trigonal strontium tin tungsten oxide SrSnWO<sub>6</sub> (P312, No. 149) by r2SCAN+D3(BJ)-ATM (remark: without LO-TO splitting) -> highest Γ-point phonon frequency 785 cm^-1
orthorhombic GeLi<sub>2</sub>Se<sub>3</sub> (Imm2, No. 44) by SG4 (remark: without LO-TO splitting) -> highest Γ-point phonon frequency 362 cm^-1
trigonal cadmium aluminum selenide Cd<sub>2</sub>Al<sub>2</sub>Se<sub>5</sub> (P-3m1, No. 164) by r2SCAN+D3(BJ) (remark: without LO-TO splitting) -> highest Γ-point phonon frequency 470 cm^-1
cubic Mg-Y-Au compound MgYAu<sub>4</sub> (F-43m, No. 216) by HSE12s (remark: without LO-TO splitting) -> highest Γ-point phonon frequency 212 cm^-1